Relaxed structures from a DFT study of these cases:
- bulk tetragonal (P4mm) PbZr0.5Ti0.5O3; ordered alloy, stress-free
- bulk fcc Ni; stress-free
- a shorted capacitor of tetragonal (P4mm) PbZr0.5Ti0.5O3 (001) between Ni(001) electrodes; 17 cation planes thick, ending in PbO, ordered alloy, fcc Ni strained to fit the film, single domain

They can include metastable forms, forms that only their symmetry keeps from distorting, and reference structures, such as a clean host or a free molecule. Many lattices were held, and may come from another functional. Learned potentials proposed many of the starting structures, and made any amorphous part.

A periodic stack of film and electrode (30 Ni, 50 O, 18 Pb, 8 Ti and 8 Zr atoms, net moment 20.6 μB), relaxed in r2SCAN+rVV10 with its third lattice vector free:
114
Lattice="5.6398 0 0 0 5.6398 0 0.564 1.6919 47.0046" pbc="T T T"
Pb 0.103 0.023 0.091
Pb 2.82 2.959 0.084
O 1.312 1.479 1.633
O 4.289 1.509 1.598
O 4.304 4.175 1.621
O 1.34 4.154 1.672
Zr 2.845 5.691 1.894
Ti 5.633 2.836 2.128
O 5.613 2.828 3.866
O 2.825 5.662 3.901
Pb 2.822 2.869 4.352
Pb 5.643 5.682 4.353
O 1.357 1.493 5.897
O 4.274 1.493 5.905
O 1.357 4.216 5.893
O 4.274 4.216 5.9
Zr 2.815 5.674 6.22
Ti 5.635 2.854 6.284
O 5.635 2.854 8.036
O 2.815 5.674 8.201
Pb 2.815 2.854 8.605
Pb 5.635 5.674 8.605
O 1.357 1.493 10.156
O 4.274 1.493 10.155
O 1.357 4.216 10.156
O 4.274 4.216 10.156
Ti 5.635 2.854 10.544
Zr 2.815 5.674 10.488
O 5.635 2.854 12.295
O 2.815 5.674 12.47
Pb 2.815 2.854 12.87
Pb 5.635 5.674 12.87
O 1.357 1.493 14.42
O 4.274 1.493 14.42
O 1.357 4.216 14.42
O 4.274 4.216 14.42
Ti 5.635 2.854 14.809
Zr 2.815 5.674 14.753
O 5.635 2.854 16.56
O 2.815 5.674 16.737
Pb 2.815 2.854 17.136
Pb 5.635 5.674 17.136
O 1.357 1.493 18.687
O 4.274 1.493 18.687
O 1.357 4.216 18.687
O 4.274 4.216 18.687
Zr 2.815 5.674 19.02
Ti 5.635 2.854 19.077
O 5.635 2.854 20.828
O 2.815 5.674 21.003
Pb 2.815 2.854 21.402
Pb 5.635 5.674 21.402
O 1.357 1.493 22.953
O 4.274 1.493 22.954
O 1.357 4.216 22.953
O 4.274 4.216 22.953
Ti 5.635 2.854 23.342
Zr 2.815 5.674 23.287
O 5.635 2.854 25.094
O 2.815 5.674 25.269
Pb 2.815 2.854 25.666
Pb 5.635 5.674 25.666
O 1.357 1.493 27.212
O 4.274 1.493 27.205
O 1.357 4.216 27.228
O 4.274 4.216 27.222
Ti 5.635 2.854 27.601
Zr 2.815 5.674 27.559
O 5.627 2.835 29.355
O 2.831 5.72 29.537
Pb 2.816 2.856 29.909
Pb 5.629 5.702 29.908
O 1.371 4.244 31.386
O 4.267 4.246 31.423
O 1.365 1.501 31.468
O 4.263 1.505 31.495
Ti 5.633 2.882 31.787
Zr 2.81 5.683 31.841
O 5.73 3.033 33.533
O 2.781 5.527 33.889
Pb 2.644 2.903 34.099
Pb 5.575 5.555 34.095
Ni 2.823 5.549 35.937
Ni 1.69 2.183 36.415
Ni 3.975 3.265 36.387
Ni 0.56 4.401 36.393
Ni 5.119 6.686 36.409
Ni 4.488 4.993 37.948
Ni 3.388 1.557 37.955
Ni 5.655 2.73 38.007
Ni 2.294 3.899 37.953
Ni 1.19 6.088 37.955
Ni 1.719 2.168 39.639
Ni 3.965 3.285 39.645
Ni 5.091 6.661 39.64
Ni 0.585 4.427 39.661
Ni 2.839 5.55 39.666
Ni 3.407 1.601 41.324
Ni 5.664 2.716 41.324
Ni 2.281 3.863 41.327
Ni 4.521 4.975 41.328
Ni 1.145 6.131 41.327
Ni 0.583 4.421 42.908
Ni 1.731 2.122 43.026
Ni 3.915 3.27 43.025
Ni 2.889 5.575 43.03
Ni 5.068 6.731 43.027
Ni 5.682 2.766 44.626
Ni 2.242 3.892 44.63
Ni 4.567 4.955 44.622
Ni 1.106 6.088 44.624
Ni 3.4 1.615 44.847
O 0.587 4.44 45.649
O 3.258 7.206 46.736
